{"compound": "gas-phase reaction GaMe2(NiPr2) → GaHMe2 + iPrN=CMe2", "method": "PBE0-D3(BJ)", "remark": "not checked against measurements", "reaction enthalpy at 298 K [kJ/mol]": 116.6, "reaction entropy at 298 K and 1 bar [J/(mol K)]": 194}
{"compound": "gas-phase reaction GaMe2(NEtMe) → GaMe2(NHMe) + C2H4", "method": "CCSD(T)//PBE0-D3(BJ)", "remark": "not checked against measurements", "reaction enthalpy at 298 K [kJ/mol]": 75.7}
{"compound": "the gas-phase protolysis InCl3 + HI → InCl2I + HCl", "method": "CCSD(T)//ωB97X-D3(BJ)", "reaction enthalpy at 298 K [kJ/mol]": -33.1}
{"compound": "gas-phase reaction SiHCl3 + HF → SiFCl3 + H2", "method": "ωB97M-V//PBE0-D3(BJ)", "reaction enthalpy at 298 K [kJ/mol]": -125.9, "Gibbs energy of reaction at 298 K and 1 bar [kJ/mol]": -118, "Gibbs energy of reaction at 500 K and 1 bar [kJ/mol]": -113, "Gibbs energy of reaction at 700 K and 1 bar [kJ/mol]": -109}